Simulation summary

YAuGa6 (space group P4/mmm), element: Y; r2SCAN, harmonic; square root of the one-axis MSD of yttrium atoms at 298 K calculated with the r²SCAN functional: 0.181 Å